Calculated properties

Within GGA-PBEsol, a neutral vacancy on the N sublattice (VN) (next to 2 Nb) in YNbN₂ in Pnma, No. 62 (simulation box of 32 atoms) is found to have a density of states within about 0.4 eV of the Fermi level of 0.339 states/eV per atom. Within r²SCAN, a (110) slab of La₃AuGa₂ in P4/mmm, No. 123 (7.9 Å thick film) is found to have a density of states within about 0.2 eV of the Fermi level of 0.918 states/eV per atom. Within r²SCAN+rVV10, a (010) slab of Pb₃TeO₄I₂ in Amm2, No. 38 (8.6 Å thick film) is found to have an electron affinity of 4.7 eV. Within LDA, a sheet of Hf4ZrS10 in C2/m (1 layer) is found to have an ionization potential of 6.6 eV. Within PBEsol+DMFT, a neutral Mn vacancy (next to 2 Ga, 5 Ge and 6 Mn) in Mn4GaGe3 in R3 (32-atom cell) is found to have a largest lasting moment of a d shell in the paramagnet of 1.802 μB and a largest instantaneous moment of a d shell of 2.542 μB. Within r²SCAN+D3(BJ), Nb-site La (LaNb) in ferroelectric LiNbO₃ in R3c, No. 161 (1 in every 8 substituted) is found to have a net spin moment of the cell of 2 μB and a largest spin moment on one atom of 0.586 μB. Ta-site Zr (ZrTa) in anti-CdI2-type Ta₂C (1 in every 18 substituted) was studied in optB88-vdW, where its density of states within about 0.4 eV of the Fermi level equals 0.332 states/eV per atom. Within GGA-PBEsol, Au₃Ag₂In in Pmmn, No. 59 is found to have an energy of formation of -0.1 eV per atom. Within HSE, C-site B (BC) in Si₄CGe₃ in P3m1, No. 156 (1 in every 4 substituted) is found to have a density of states within about 0.4 eV of the Fermi level of 0.079 states/eV per atom. Mg₂YCu₂Ge₂ in R3̄m, No. 166 was studied in MACE-MPA-0 (machine-learned potential), where its elastic constant C44 equals 44.46 GPa, its Poisson's ratio (Hill average) equals 0.224, its longitudinal speed of sound in a polycrystal equals 5.024 km/s, its transverse speed of sound in a polycrystal equals 2.995 km/s and its elastic Debye temperature equals 373.8 K. Within AM05, Mn2AlSi in I4/mmm is found to have a net moment of 1.0 μB per atom. A (110) slab of ScTiIrNi in F4̄3m, No. 216 (10.9 Å thick film) was studied in rev-vdW-DF2, where its work function equals 4.1 eV.